Simulation summary

## calcite-type YbBO₃, 300 K
r²SCAN results
phonon frequency below which 50% of the heat is carried: 58 cm^-1
phonon frequency below which 90% of the heat is carried: 151 cm^-1

## PdAuF₆ (P1̄), 300 K
r2SCAN+rVV10 results
phonon frequency below which 50% of the heat is carried: 48 cm^-1
phonon frequency below which 90% of the heat is carried: 212 cm^-1

## Pr₂ZrS₅ (Pnma), 600 K
r²SCAN results
phonon frequency below which 50% of the heat is carried: 46 cm^-1
phonon frequency below which 90% of the heat is carried: 130 cm^-1

## BaLu₂S₄ (Pnma), 300 K
r²SCAN results
phonon frequency below which 50% of the heat is carried: 42 cm^-1
phonon frequency below which 90% of the heat is carried: 101 cm^-1

## ZnCo₂SbO₆ (P1), 300 K
r2SCAN+U results
phonon frequency below which 50% of the heat is carried: 65 cm^-1
phonon frequency below which 90% of the heat is carried: 156 cm^-1

## α-Y₂Si₂O₇, 300 K
r²SCAN results
phonon frequency below which 50% of the heat is carried: 76 cm^-1
phonon frequency below which 90% of the heat is carried: 221 cm^-1

## MgIn₂S₄ (I4̄2m), 300 K
r2SCAN+rVV10 results
phonon frequency below which 50% of the heat is carried: 42 cm^-1
phonon frequency below which 90% of the heat is carried: 80 cm^-1

## defect zinc-blende Si₃P₄, 600 K
r²SCAN results
phonon frequency below which 50% of the heat is carried: 105 cm^-1
phonon frequency below which 90% of the heat is carried: 208 cm^-1

## Cu₂ZnSiS₄ (Pmn2₁), 600 K
r²SCAN results
phonon frequency below which 50% of the heat is carried: 40 cm^-1
phonon frequency below which 90% of the heat is carried: 64 cm^-1

## Pb₂TeO₅ (C2/c), 300 K
r²SCAN results
phonon frequency below which 50% of the heat is carried: 50 cm^-1
phonon frequency below which 90% of the heat is carried: 405 cm^-1

## IrAsTe (P2₁3), 600 K
r²SCAN results
phonon frequency below which 50% of the heat is carried: 67 cm^-1
phonon frequency below which 90% of the heat is carried: 122 cm^-1

## LaNbO₄ (P2/c), 600 K
r²SCAN results
phonon frequency below which 50% of the heat is carried: 73 cm^-1
phonon frequency below which 90% of the heat is carried: 435 cm^-1

## cubic Lu₂Ge₂O₇, 600 K
r²SCAN results
phonon frequency below which 50% of the heat is carried: 65 cm^-1
phonon frequency below which 90% of the heat is carried: 325 cm^-1

## VPd₃ (Pm3̄m), 600 K
r²SCAN results
phonon frequency below which 50% of the heat is carried: 86 cm^-1
phonon frequency below which 90% of the heat is carried: 156 cm^-1

## InZr₃F₁₅ (R3̄c), 300 K
r²SCAN results
phonon frequency below which 50% of the heat is carried: 77 cm^-1
phonon frequency below which 90% of the heat is carried: 239 cm^-1

## CrAu4 (I4/m), at 300 K
r²SCAN results
phonon frequency below which 50% of the heat is carried: 40 cm^-1
phonon frequency below which 90% of the heat is carried: 86 cm^-1

## Ba₃Si₆O₁₂N₂ (P3̄), 600 K
r²SCAN results
phonon frequency below which 50% of the heat is carried: 79 cm^-1
phonon frequency below which 90% of the heat is carried: 580 cm^-1

## Ag4TiTe4 (I-42m), at 300 K
r2SCAN+rVV10 results
phonon frequency below which 50% of the heat is carried: 16 cm^-1
phonon frequency below which 90% of the heat is carried: 47 cm^-1

## Sr2Re6S11 (R-3c), at 600 K
r²SCAN results
phonon frequency below which 50% of the heat is carried: 32 cm^-1
phonon frequency below which 90% of the heat is carried: 84 cm^-1

## BaZnCl₄ (Pbcn), 300 K
r2SCAN+rVV10 results
phonon frequency below which 50% of the heat is carried: 30 cm^-1
phonon frequency below which 90% of the heat is carried: 89 cm^-1

## Dion–Jacobson layered perovskite CsBiNb₂O₇, 300 K
r²SCAN results
phonon frequency below which 50% of the heat is carried: 38 cm^-1
phonon frequency below which 90% of the heat is carried: 378 cm^-1

## CaGaF₅ (C2/c), 300 K
r²SCAN results
phonon frequency below which 50% of the heat is carried: 80 cm^-1
phonon frequency below which 90% of the heat is carried: 299 cm^-1

## La2CuFeO6 (R-3), at 300 K
r2SCAN+U results
phonon frequency below which 50% of the heat is carried: 115 cm^-1
phonon frequency below which 90% of the heat is carried: 458 cm^-1

## RhSnTe (P2₁/c), 300 K
r²SCAN results
phonon frequency below which 50% of the heat is carried: 53 cm^-1
phonon frequency below which 90% of the heat is carried: 124 cm^-1